First-principles data

crystal & symmetry & system & functional & remark & change in work of separation per Zn solute atom vs. the undoped crystal, without surface relaxation [eV] & rigid-block cohesive strength estimated at the separation of maximum traction in PBEsol [GPa] & estimated change in peak cohesive stress (σ$_{max}$ − σ$_{max}$,pure)/σ$_{max}$,pure at the PBEsol peak-traction opening [%] \\
\hline
Co & P6$_{3}$/mmc & (0001) cleavage through a layer of substitutional Zn on Co sites, Zn coverage 4.78 atoms nm⁻² or 1 per 4 primitive 1×1 cells, no net cell charge, cleavage through a 1.98 Å interlayer gap & RPBE on rescaled PBEsol geometries & not checked against measurements & -0.63 & 26.0 & -10.1 \\